First-principles data

| Formula | System | Theory | Remark | Result |
|---|---|---|---|---|
| gaseous B(CH2SiMe3)Cl2 | name: dichloro(trimethylsilylmethyl)borane | CCSD(T)//ωB97X-D3(BJ) | - | vertical IP 10.54 eV; adiabatic ionization energy 9.61 eV |
| gaseous SeH(NiPr2) | name: (diisopropylamido)hydridoselenium | CCSD(T)//ωB97X-D3(BJ) | not checked against measurements | vertical IP 8.25 eV; AEA (anion consists of loosely bound fragments) 0.63 eV; E(neutral) − E(anion) at the optimised anion geometry (weakly bound fragments) 2.52 eV |
| gaseous SbMe2Ph | name: dimethyl(phenyl)antimony | ωB97M-V//ωB97X-D3(BJ) | not checked against measurements | vertical IP 8.34 eV; adiabatic ionization energy 7.68 eV |
| gaseous AsMe2(NEtMe) | name: (ethylmethylamino)dimethylarsine | CCSD(T)//ωB97X-D3(BJ) | not checked against measurements | vertical IP 7.99 eV; adiabatic ionization energy 7.31 eV |